Computed values

Compound, Symmetry, Method, Result
Cs6UO6, R-3, r2SCAN+rVV10 shifted to the HSE06 gap, long-wavelength refractive index 1.87; ε∞ 3.49; RI at 589 nm 1.91; zero-frequency electronic birefringence Δn(0) 0.016; birefringence value (Δn) at λ = 589 nm 0.019; Abbe coefficient 29
As1 Ce1 P1 Sr1, #160, r2SCAN+rVV10 shifted to the HSE06 gap, long-wavelength refractive index 3.43; ε∞ 11.7; RI at 589 nm 4.16; zero-frequency electronic birefringence Δn(0) 0.392; birefringence value (Δn) at λ = 589 nm 0.934; direct-transition absorption onset at α = 1 × 10⁴ cm⁻¹ 1.55 eV
Cl6 Cs1 Mg1 Sb1, #149, r2SCAN shifted to the HSE06 gap+SOC, long-wavelength refractive index 1.80; ε∞ 3.24; RI at 589 nm 1.86; zero-frequency electronic birefringence Δn(0) 0.028; birefringence value (Δn) at λ = 589 nm 0.032; Abbe coefficient 17
CsNaTe (cesium sodium telluride), #129, r2SCAN+rVV10 shifted to the HSE06 gap, long-wavelength refractive index 2.06; ε∞ 4.23; RI at 589 nm 2.19; zero-frequency electronic birefringence Δn(0) 0.012; birefringence value (Δn) at λ = 589 nm 0.011; Abbe coefficient 9.9
Ni3Pa2O8 (nickel protactinium oxide), #12, r2SCAN+U shifted to the HSE06 gap, long-wavelength refractive index 2.16; ε∞ 4.67; RI at 589 nm 2.22; zero-frequency electronic birefringence Δn(0) 0.124; birefringence value (Δn) at λ = 589 nm 0.136; Abbe coefficient 25
BaCdAsF, P4/nmm, r2SCAN shifted to the HSE06 gap, long-wavelength refractive index 2.73; ε∞ 7.45; RI at 589 nm 3.19; zero-frequency electronic birefringence Δn(0) 0.183; birefringence value (Δn) at λ = 589 nm 0.445; direct-transition absorption onset at α = 1 × 10⁴ cm⁻¹ 2.02 eV
C12H13Br2N3Pd, #2, r2SCAN+rVV10 shifted to the HSE06 gap, long-wavelength refractive index 1.86; ε∞ 3.46; RI at 589 nm 1.92; zero-frequency electronic birefringence Δn(0) 0.350; birefringence value (Δn) at λ = 589 nm 0.397; Abbe coefficient 20
B2 Cs1 Nb1 O6, #31, r2SCAN shifted to the HSE06 gap, long-wavelength refractive index 1.78; ε∞ 3.17; RI at 589 nm 1.81; zero-frequency electronic birefringence Δn(0) 0.020; birefringence value (Δn) at λ = 589 nm 0.022; Abbe coefficient 34
BaLaMnH6, F-43m, r2SCAN shifted to the HSE06 gap, long-wavelength refractive index 2.46; ε∞ 6.05; RI at 589 nm 2.99; direct-transition absorption onset at α = 1 × 10⁴ cm⁻¹ 2.06 eV; calculated optical absorption onset relative to Eg 0.36 eV; direct-transition absorption onset at α = 10 × 10⁴ cm⁻¹ 2.43 eV
C16H4F10N4, #2, r2SCAN+rVV10 shifted to the HSE06 gap, long-wavelength refractive index 1.79; ε∞ 3.21; RI at 589 nm 1.86; zero-frequency electronic birefringence Δn(0) 0.573; birefringence value (Δn) at λ = 589 nm 0.684; Abbe coefficient 14
Tl2NpBr2Cl4, C2/m, r2SCAN+rVV10 shifted to the HSE06 gap, long-wavelength refractive index 1.94; ε∞ 3.78; RI at 589 nm 1.99; zero-frequency electronic birefringence Δn(0) 0.020; birefringence value (Δn) at λ = 589 nm 0.022; Abbe coefficient 27
SrCuInSe3 (strontium copper indium selenide), #11, r2SCAN+rVV10 shifted to the HSE06 gap, long-wavelength refractive index 2.72; ε∞ 7.42; RI at 589 nm 3.10; zero-frequency electronic birefringence Δn(0) 0.206; birefringence value (Δn) at λ = 589 nm 0.476; direct-transition absorption onset at α = 1 × 10⁴ cm⁻¹ 1.37 eV